Simulation summary

Crystal & Theory & Remark & Result \\
\hline
amorphous Ge₀.₃₉Si₀.₁₇Se₀.₄₄ & r2SCAN+rVV10 & a learned potential made the glass & harmonic cV at 100 K 0.226 J g⁻¹ K⁻¹; harmonic cV at 150 K 0.280 J g⁻¹ K⁻¹; harmonic cV at 200 K 0.310 J g⁻¹ K⁻¹; harmonic cV at 250 K 0.327 J g⁻¹ K⁻¹; harmonic cV at room temperature 0.338 J g⁻¹ K⁻¹; harmonic cV at 400 K 0.350 J g⁻¹ K⁻¹ \\
amorphous Ge50Sb14Si6S30 & r2SCAN+rVV10 & a learned potential made the glass & harmonic cV at 100 K 0.227 J g⁻¹ K⁻¹; harmonic cV at 150 K 0.287 J g⁻¹ K⁻¹; harmonic cV at 200 K 0.320 J g⁻¹ K⁻¹; harmonic cV at 250 K 0.340 J g⁻¹ K⁻¹; harmonic cV at room temperature 0.352 J g⁻¹ K⁻¹; harmonic cV at 400 K 0.366 J g⁻¹ K⁻¹ \\
amorphous In₀.₃Sn₀.₂₇Ge₀.₂₆Zn₀.₁₇O₁.₆₈ & r2SCAN meta-GGA & a learned potential made the glass & low-frequency dielectric constant 13.043 \\
amorphous Si–N (45 at.% Si and 55 at.% N, density 2.8 g/cm³) & r2SCAN+rVV10 & a learned potential made the glass & harmonic cV at 500 K 0.969 J g⁻¹ K⁻¹; harmonic cV at 600 K 1.03 J g⁻¹ K⁻¹ \\